Task: estimate the r2SCAN on HSE06 geometries result for substitutional Sc on the Al site adjacent to an Al vacancy (ScAl–VAl) in wurtzite AlN (charge -1, spin 1, about Cs symmetry, nucleus: N with 2 Al at 1.79 Å and 1 Sc at 1.96 Å, 3.29 Å from the atom with the most spin) (remark: in a test radical the isotropic part was over 25% off the all-electron value).
Answer: ¹⁴N isotropic hyperfine coupling constant 7.72 MHz and dipolar hyperfine coupling T of ¹⁴N (A∥ = A<sub>iso</sub> + 2T) 3.84 MHz